Simulation summary

AuPO4 (gold(III) phosphate) in C2/c by PET-OMAD-S (machine-learned potential) (remark: doubtful: it relaxed to a cell whose proportions differ from the given one's by over 8%; without LO-TO splitting) => maximum zone-center phonon frequency (no LO-TO splitting) 1056 cm-1
LiRhSe2 in R-3m by PBEsol+DMFT => highest long-lived on-site d-electron moment in the paramagnetic (PM) phase 0.000 Bohr magnetons, maximum instantaneous local moment of a d shell 1.162 Bohr magnetons